Relaxed structures from a DFT study of a Ge dangling bond (backed by two Ge and one O) near the interface of HfO2 on Ge(001)

They can include metastable forms and reference structures, such as a clean host or a free molecule. Learned potentials proposed many of the starting structures, and made any amorphous part.

A reaction's end (Ge88H4Hf37O86), relaxed in HSE06:
215
Lattice="11.3521 0 0 0 11.3521 0 -0.0988 -0.4446 27.7928" pbc="T T T"
Ge 11.074 8.834 0.42
Ge 0.419 2.474 0.495
Ge 8.188 5.54 0.52
Ge 5.886 7.972 0.492
Ge 2.711 0.056 0.603
Ge 8.759 0.012 0.654
Ge 5.135 3.259 0.677
Ge 3.329 5.035 0.68
Ge 9.846 7.05 1.666
Ge 7.098 9.816 1.713
Ge 4.232 1.389 1.949
Ge 10.112 1.422 2.048
Ge 1.499 4.107 1.974
Ge 6.967 4.122 2.045
Ge 4.242 6.917 1.961
Ge 1.318 9.917 1.951
Ge 11.309 5.628 3.156
Ge 8.502 8.432 3.238
Ge 5.69 11.236 3.21
Ge 2.788 8.428 3.259
Ge 8.525 2.764 3.353
Ge 2.811 2.687 3.466
Ge 5.669 5.614 3.473
Ge 0.025 11.277 3.496
Ge 7.104 1.272 4.695
Ge 9.934 4.246 4.713
Ge 1.378 6.986 4.665
Ge 4.247 9.853 4.68
Ge 4.241 4.147 4.811
Ge 7.111 7.071 4.774
Ge 9.889 9.813 4.754
Ge 1.426 1.325 4.907
Ge 5.699 2.707 6.142
Ge 2.793 5.593 6.133
Ge -0.016 8.39 6.126
Ge 11.322 2.804 6.189
Ge 8.522 5.639 6.171
Ge 5.654 8.463 6.157
Ge 2.876 11.233 6.213
Ge 8.489 11.248 6.158
Ge 7.096 4.165 7.546
Ge 4.21 7.018 7.546
Ge 4.299 1.324 7.609
Ge 9.895 1.342 7.572
Ge 1.415 4.205 7.6
Ge 9.943 7.021 7.614
Ge 1.402 9.799 7.559
Ge 7.083 9.861 7.594
Ge -0.02 -0.111 8.949
Ge 5.635 5.578 8.937
Ge 5.695 -0.094 9.034
Ge 2.853 2.766 8.984
Ge 8.509 2.783 8.998
Ge 0.004 5.601 9.025
Ge 2.793 8.396 9.004
Ge 8.528 8.471 9.01
Ge 1.406 1.312 10.329
Ge 7.066 7.011 10.319
Ge 7.115 1.352 10.42
Ge 4.236 4.205 10.438
Ge 9.969 4.162 10.429
Ge 4.226 9.822 10.38
Ge 1.368 7.025 10.483
Ge 9.953 9.877 10.482
Ge 2.799 -0.091 11.749
Ge 8.535 5.672 11.727
Ge 0.033 2.671 11.813
Ge 5.675 2.753 11.811
Ge 5.629 8.371 11.755
Ge 8.582 0.021 11.879
Ge 2.745 5.564 11.881
Ge 0 8.46 11.969
Ge 7.28 4.093 13.094
Ge 7.052 9.901 13.059
Ge 4.156 1.362 13.162
Ge 4.199 6.969 13.238
Ge 1.323 4.129 13.303
Ge 9.89 6.998 13.341
Ge 1.478 9.921 13.337
Ge 10.045 1.338 13.417
Ge 5.913 5.635 14.291
Ge 5.502 -0.187 14.422
Ge 10.8 5.082 14.525
Ge 8.189 8.359 14.538
Ge 9.094 3.289 14.571
Ge 3.181 8.726 14.628
Ge 2.613 2.531 14.682
O 6.777 7.211 14.686
Ge 0.264 0.072 14.907
O 4.367 10.004 15.209
O 1.473 1.33 15.512
H 6.318 0.469 15.55
O 5.871 5.185 15.997
H 11.246 5.332 15.954
O 3.513 2.838 16.122
O 2.588 8.443 16.225
O 7.99 8.806 16.24
O 8.636 3.021 16.255
O 10.891 10.765 16.329
O 3 5.621 16.365
O 8.462 5.933 16.669
Hf 6.574 7.106 16.842
O 0.016 7.885 17.005
O 4.966 8.08 17.153
O 4.313 0.537 17.335
Hf 1.818 6.888 17.425
O 8.077 0.487 17.506
O 5.755 3.019 17.507
Hf 7.463 4.173 17.457
Hf 4.014 9.808 17.545
O 2.071 10.639 17.525
Hf 3.956 4.381 17.555
Hf 2.406 1.295 17.72
O 0.244 5.621 17.912
Hf 6.197 1.096 17.966
Hf 0.24 9.686 18.039
O 2.184 3.315 18.113
Hf 9.818 6.692 18.171
Hf 8.16 9.806 18.158
O 6.09 10.283 18.197
O 5.817 5.62 18.344
Hf 9.715 1.531 18.541
O 7.57 7.707 18.518
O 0.476 1.201 18.576
O 9.837 8.601 18.774
O 2.778 5.658 18.897
O 1.844 8.309 18.892
O 9.842 10.876 18.881
O 8.014 2.708 18.96
O 10.434 3.464 18.97
O 8.296 5.249 18.958
Hf 0.883 4.256 19.291
O 3.936 9.864 19.559
O 2.866 1.117 19.753
O 5.728 0.968 19.859
O 4.23 3.758 19.871
Hf 6.756 6.436 19.92
O 0.614 10.214 20.042
O 7.724 10.178 20.132
O 10.218 6.127 20.172
Hf 9.044 4.032 20.46
O 5.951 8.16 20.519
O 10.046 1.372 20.615
Hf 5.718 10.237 20.562
Hf 0.983 0.846 20.658
Hf 2.406 9.097 20.741
O 1.233 2.868 20.827
Hf 3.385 5.432 20.85
Hf 4.413 2.086 20.899
O 1.229 5.436 21.009
Hf 9.532 10.426 20.993
O 7.823 5.439 21.323
O 3.334 7.355 21.337
O 5.35 5.783 21.466
O 10.438 3.919 21.913
Hf 10.97 6.749 21.929
O 9.533 8.594 21.906
O 8.05 3.029 22.046
O 4.172 9.553 22.024
O 2.013 10.837 21.989
O 0.887 8.324 22.123
O 5.423 0.32 22.22
O 10.912 -0.122 22.353
O 8.361 0.16 22.374
Hf 5.154 7.763 22.399
O 3.21 1.747 22.478
O 5.332 3.146 22.5
O 3.03 4.389 22.531
Hf 1.004 3.899 22.62
Hf 9.66 1.865 22.748
O 6.747 9.22 22.736
Hf 6.759 4.505 22.759
Hf 3.643 -0.125 23.291
O 0.342 2.069 23.397
O 9.532 6.45 23.352
O 6.756 6.701 23.368
Hf 0.602 9.88 23.441
O 0.637 5.731 23.517
Hf 8.381 8.21 23.644
Hf 6.79 -0.196 23.741
Hf 3.849 3.212 23.972
O 4.603 7.501 24.332
O 2.438 9.864 24.296
O 9.532 3.409 24.426
O 10.334 9.07 24.431
O 9.316 0.988 24.626
O 4.996 10.436 24.62
O 1.865 3.702 24.664
O 7.373 4.564 24.717
O 6.74 1.613 24.76
O 4.876 4.732 24.778
O 3.1 1.408 24.914
O 7.982 9.898 24.887
O 0.302 -0.142 25.128
Hf 9.357 5.389 25.057
Hf 1.127 1.728 25.231
Hf 6.077 6.309 25.282
Hf 1.443 5.733 25.443
O 8.118 7.011 25.455
Hf 8.27 2.427 25.645
Hf 3.672 8.872 25.561
Hf 9.726 10.633 25.586
O 2.183 7.525 25.69
O 10.989 5.745 26.147
O 11.198 2.46 26.667
O 5.233 7.811 26.656
O 8.621 4.126 26.947
O 2.572 4.96 26.933
H 0.302 8.028 26.902
O 8.514 0.58 26.993
H 5.503 2.416 27.056
O 3.386 9.948 27.243
O 1.57 0.874 27.61
O 6.714 6.076 27.622
O 9.862 9.767 27.586

A reaction's end (Ge88H4Hf37O86), relaxed in HSE06:
215
Lattice="11.3521 0 0 0 11.3521 0 -0.0988 -0.4446 27.7928" pbc="T T T"
Ge 11.153 8.727 0.07
Ge 0.418 2.466 0.502
Ge 8.21 5.562 0.535
Ge 5.903 7.978 0.506
Ge 2.648 0.008 0.647
Ge 8.763 0.014 0.635
Ge 5.126 3.248 0.684
Ge 3.34 5.047 0.699
Ge 9.904 7.11 1.63
Ge 7.111 9.824 1.724
Ge 4.208 1.369 1.936
Ge 1.211 9.805 1.898
Ge 10.109 1.411 2.048
Ge 1.493 4.112 1.971
Ge 6.968 4.124 2.029
Ge 4.25 6.928 1.976
Ge 11.288 5.635 3.141
Ge 2.775 8.449 3.245
Ge 8.521 8.421 3.226
Ge 5.682 11.236 3.208
Ge 8.523 2.767 3.347
Ge 2.81 2.685 3.46
Ge 5.682 5.613 3.474
Ge 0.041 11.254 3.47
Ge 1.38 6.981 4.648
Ge 7.104 1.271 4.689
Ge 9.939 4.244 4.708
Ge 4.244 9.845 4.678
Ge 9.89 9.816 4.744
Ge 4.242 4.148 4.804
Ge 7.121 7.078 4.771
Ge 1.418 1.317 4.893
Ge 5.699 2.706 6.136
Ge 2.79 5.592 6.126
Ge -0.015 8.387 6.113
Ge 11.321 2.796 6.183
Ge 8.525 5.637 6.166
Ge 5.655 8.46 6.155
Ge 2.874 11.233 6.204
Ge 8.489 11.243 6.152
Ge 7.098 4.163 7.542
Ge 4.208 7.014 7.542
Ge 4.297 1.321 7.603
Ge 9.894 1.337 7.567
Ge 1.415 4.2 7.594
Ge 9.946 7.021 7.608
Ge 1.401 9.796 7.551
Ge 7.084 9.857 7.591
Ge -0.021 -0.116 8.945
Ge 5.635 5.575 8.934
Ge 5.696 -0.095 9.029
Ge 2.854 2.764 8.981
Ge 8.509 2.779 8.994
Ge 0.004 5.599 9.02
Ge 2.792 8.395 8.999
Ge 8.53 8.467 9.008
Ge 1.405 1.309 10.324
Ge 7.065 7.006 10.318
Ge 7.115 1.351 10.419
Ge 4.239 4.201 10.438
Ge 9.968 4.161 10.424
Ge 4.228 9.82 10.374
Ge 1.368 7.022 10.479
Ge 9.953 9.874 10.48
Ge 2.801 -0.093 11.743
Ge 8.532 5.665 11.73
Ge 0.032 2.669 11.809
Ge 5.68 2.752 11.816
Ge 5.629 8.369 11.753
Ge 8.58 0.018 11.879
Ge 2.746 5.563 11.878
Ge 0 8.456 11.965
Ge 7.283 4.089 13.11
Ge 7.05 9.898 13.062
Ge 4.159 1.356 13.161
Ge 4.196 6.97 13.239
Ge 1.325 4.127 13.299
Ge 9.891 6.994 13.338
Ge 1.48 9.917 13.329
Ge 10.043 1.34 13.415
Ge 5.909 5.635 14.296
Ge 5.498 -0.196 14.426
Ge 10.806 5.082 14.524
Ge 8.19 8.355 14.539
Ge 9.102 3.287 14.589
Ge 3.176 8.725 14.632
Ge 2.616 2.528 14.676
O 6.773 7.211 14.701
Ge 0.266 0.069 14.89
O 4.366 9.995 15.226
O 1.479 1.323 15.513
H 6.312 0.461 15.558
O 5.86 5.189 16.009
H 11.251 5.343 15.951
O 3.498 2.834 16.135
O 2.576 8.447 16.234
O 7.994 8.802 16.249
O 8.663 3.023 16.286
O 10.9 10.756 16.314
O 2.988 5.626 16.374
O 8.454 5.936 16.688
Hf 6.569 7.107 16.848
O -0.008 7.895 17.03
O 4.956 8.073 17.179
O 4.306 0.528 17.331
Hf 1.811 6.894 17.433
O 8.057 0.496 17.504
O 5.756 3.02 17.512
Hf 7.467 4.177 17.466
O 2.065 10.643 17.549
Hf 3.955 4.389 17.557
Hf 4.002 9.802 17.556
Hf 2.402 1.307 17.691
O 0.236 5.635 17.93
Hf 6.181 1.094 17.958
Hf 0.229 9.698 18.03
O 2.184 3.323 18.123
Hf 9.809 6.708 18.195
Hf 8.151 9.811 18.151
O 6.088 10.277 18.215
O 5.815 5.619 18.357
Hf 9.705 1.548 18.527
O 7.573 7.709 18.527
O 0.477 1.209 18.564
O 9.835 8.611 18.84
O 9.845 10.886 18.825
O 2.777 5.669 18.904
O 1.844 8.321 18.9
O 8.019 2.72 18.977
O 10.435 3.469 18.981
O 8.293 5.256 18.973
Hf 0.881 4.266 19.293
O 3.939 9.87 19.575
O 2.865 1.127 19.739
O 5.731 0.969 19.859
O 4.228 3.769 19.87
Hf 6.753 6.439 19.927
O 0.557 10.208 20.064
O 7.749 10.177 20.131
O 10.218 6.116 20.192
Hf 9.044 4.039 20.469
O 5.943 8.158 20.529
Hf 0.982 0.854 20.627
O 10.062 1.353 20.597
Hf 5.738 10.232 20.564
Hf 2.405 9.094 20.745
O 1.231 2.866 20.831
Hf 4.41 2.091 20.877
Hf 3.382 5.434 20.858
Hf 9.593 10.387 20.939
O 1.232 5.431 21.017
O 7.823 5.45 21.337
O 3.331 7.359 21.343
O 5.346 5.786 21.481
O 10.441 3.9 21.927
Hf 10.97 6.75 21.944
O 9.539 8.571 21.905
O 8.05 3.03 22.045
O 4.171 9.557 22.037
O 2.016 10.844 21.981
O 0.893 8.327 22.137
O 5.436 0.318 22.225
O 8.375 0.155 22.336
O 10.907 -0.125 22.356
Hf 5.146 7.768 22.414
O 3.211 1.749 22.46
O 5.335 3.142 22.489
O 3.03 4.382 22.54
Hf 1.006 3.879 22.621
Hf 9.669 1.859 22.745
O 6.739 9.23 22.732
Hf 6.756 4.507 22.76
Hf 3.647 -0.109 23.262
O 0.342 2.068 23.431
O 9.544 6.431 23.373
O 6.738 6.722 23.387
Hf 0.613 9.895 23.441
O 0.669 5.724 23.517
Hf 8.382 8.199 23.643
Hf 6.87 -0.157 23.693
Hf 3.872 3.2 23.965
O 2.465 9.873 24.306
O 9.503 3.392 24.434
O 4.544 7.496 24.352
O 10.346 9.065 24.424
O 9.263 0.965 24.6
O 5.017 10.45 24.64
O 6.712 1.627 24.739
O 1.876 3.69 24.69
O 7.353 4.58 24.713
O 4.866 4.736 24.774
O 3.121 1.399 24.896
O 7.979 9.886 24.868
O 0.296 -0.146 25.127
Hf 9.33 5.359 25.081
Hf 1.143 1.697 25.263
Hf 6.072 6.308 25.303
Hf 1.442 5.635 25.433
O 8.12 7.006 25.456
Hf 3.853 9.037 25.544
Hf 9.716 10.621 25.584
Hf 8.245 2.403 25.662
O 2.113 7.6 25.718
O 11.025 5.658 26.134
H 1.407 8.046 26.221
O 11.215 2.464 26.662
O 5.265 7.854 26.655
O 8.607 4.14 26.931
O 2.615 5.055 26.944
O 8.488 0.616 26.98
H 5.487 2.429 27.052
O 3.352 9.96 27.23
O 9.829 9.793 27.536
O 1.562 0.861 27.605
O 6.708 6.078 27.611
